According to PBEsol ΔSCF on r²SCAN+rVV10 geometries, a surface Cu atom (bonded to O, and to Cl of the adsorbate; 0.6 Å below the adsorbate-free surface's top heavy atom) beside reacted SiH2Cl2 (split into ClH2Si (on Cu and O) and Cl (on Cu)) on bare Cu2O(111) (coverage 0.81 per nm²) (remark: its lab check passed, but had no case like this; another termination may be more stable; the surface is metastable, as it has a lower form; includes a rearrangement of the slab; its calibration, in a metal, may not carry over; other products may be lower; less sure for a transition metal in a compound) has a core-level Cu 2p3/2 binding energy (from the vacuum level of the adsorbate-free surface, calibrated to one measured line) of 937.73 eV. According to DFT-PBEsol, the band of the twist of CH2 bonded to C and O (one mode per cell) at the reacting site after the step O-H* + SiMe3(OEt) → O-SiMe2(OEt)* + CH4 on a-SiO₂ (4.1 OH/nm²) (1.5 nm² supercell) (remark: not checked against measurements; one small patch, and a learned potential made the glass; the product may have lower forms; rough, from few k-points) has an infrared intensity (per cell, summed over both in-plane directions) of 110 km/mol.